First-principles data

| Compound | System | Functional | Remark | Result |
|---|---|---|---|---|
| Ru in place of one Pd atom in the top plane of the Pd(111) surface | - | rev-vdW-DF2 | magnetic, but relaxed without spin | Ru height above the topmost atoms of the clean surface -0.20 Å; Ru offset from the lattice site 0.20 Å; Ru–Pd NN distance 2.61 Å; Bader charge on Ru 0.29 e; maximum atomic displacement d$_{max}$ in the host 0.05 Å |
| Si-terminated tetragonal MoSi$_2$(112) with Ru substituted for one first-layer Si atom | Ru moves off-site on relaxation | rev-vdW-DF2 | - | Ru height above the topmost atoms of the clean surface -0.39 Å; Ru offset from the lattice site 1.18 Å; Ru–Si NN distance 2.26 Å; Ru–Mo NN distance 2.61 Å; Bader charge on Ru -1.03 e; maximum atomic displacement d$_{max}$ in the host 0.67 Å |
| Ni/Si-terminated NiSi(010) with one Ni atom 5.0 Å below the surface replaced by Ru | axes chosen so that b < a < c | rev-vdW-DF2 | - | Ru height above the topmost atoms of the clean surface -4.96 Å; Ru offset from the lattice site 0.03 Å; Ru–Si NN distance 2.33 Å; Ru–Ni NN distance 2.71 Å; Bader charge on Ru -1.05 e; maximum atomic displacement d$_{max}$ in the host 0.09 Å |
| Rh(110) with one Rh atom 1.2 Å below the surface replaced by Ru | - | rev-vdW-DF2 | - | Ru height above the topmost atoms of the clean surface -1.20 Å; Ru offset from the lattice site 0.00 Å; Ru–Rh NN distance 2.59 Å; Bader charge on Ru 0.23 e; maximum atomic displacement d$_{max}$ in the host 0.03 Å |
| Ru-doped stepped Mo(321) (one dopant atom on the Mo site 4.0 Å below the surface) | - | rev-vdW-DF2 | - | Ru height above the topmost atoms of the clean surface -4.00 Å; Ru offset from the lattice site 0.03 Å; Ru–Mo NN distance 2.71 Å; Bader charge on Ru -0.75 e; maximum atomic displacement d$_{max}$ in the host 0.05 Å |
| one Ru atom replacing one Al atom 4.7 Å under the Al-terminated (001) face of theta-phase CuAl$_2$ | - | rev-vdW-DF2 | - | Ru height above the topmost atoms of the clean surface -4.79 Å; Ru offset from the lattice site 0.37 Å; Ru–Al NN distance 2.45 Å; Ru–Cu NN distance 2.72 Å; Bader charge on Ru -1.48 e; maximum atomic displacement d$_{max}$ in the host 0.29 Å |
| Ru_W in the outermost atomic layer of W(100) | - | rev-vdW-DF2 | - | Ru height above the topmost atoms of the clean surface -0.13 Å; Ru offset from the lattice site 0.26 Å; Ru–W NN distance 2.60 Å; Bader charge on Ru -0.61 e; maximum atomic displacement d$_{max}$ in the host 0.16 Å |